DFT results

Formula, System, Method, Remark, Result
rock-salt MgO, "boron-for-magnesium substitution (B_Mg), lowest formation energy configuration for each q", DD-r2SCAN, not checked against measurements, "lowest principal value of the defect elastic dipole, q = -1, Fermi energy at the valence-band maximum (expansion positive) 5.2 eV; second-largest principal value of the elastic dipole tensor Pij at q = -1 with the Fermi level at the valence band edge (positive sign for expansion) 15.5 eV; largest eigenvalue of the defect force-dipole tensor at charge -1, with the Fermi level at the valence band edge (positive when the defect expands the lattice) 15.5 eV"
InGaZnO4 in the amorphous phase, "O atom (bonded to 3 Ga at 1.85 to 1.99 Å), non-defective cell, melt-quench realization 2", LAK on r2SCAN geometries, such values missed their lab check; a learned potential made the glass, NQCC C_Q for ¹⁷O -2.74 MHz
a-Al2O3 slab with 7.2 surface OH per nm², "reaction RuCpEt(CO)2 → Ru(C5H5)Et(CO)* + CO (RuCpEt(CO)2 = dicarbonyl(cyclopentadienyl)(ethyl)ruthenium), slab cell with a surface area of 1.11 nm²", r2SCAN+rVV10, one patch of a glass that a learned potential made; the slab has a lower form, Ru–O separation at the saddle point for the bond that forms 2.71 angstrom; dTS(Ru–C) of the bond cleaved in the reaction 2.62 angstrom; TS imaginary frequency (lower bound) 131 cm-1
amorphous 1:1:4 indium-gallium-zinc oxide, "O atom (bonded to 2 Ga and 2 Zn; 3.24 Å from the defect) at interstitial H (charge +1; as a hydroxyl; nearest metals Zn at 2.4 Å, Ga at 2.5 Å, Zn at 2.7 Å, Zn at 2.7 Å and Zn at 2.7 Å)", r²SCAN, "not checked against measurements; a learned potential made the glass; includes a lasting rearrangement of the glass; without the cell's charged background, about 0.2 eV higher per unit of positive charge; with the core hole its sign may differ", "O 1s binding energy shift without final-state effects, relative to the O average in the defect-free film 0.67 eV; change in the atom's initial-state O 1s binding energy on introducing the defect 0.11 eV"